The Mo_In–O_i center in c-In2O3 (net charge 0, electron spin 1/2, host In site with 6 bonds to O averaging 2.19 Å, symmetry close to C1) was studied in hybrid DFT (HSE06), where its net spin magnetization summed over all In sites equals 0.04 electrons, its net spin magnetization summed over all Mo sites equals 0.83 electrons and its net spin magnetization summed over all O sites equals 0.13 electrons.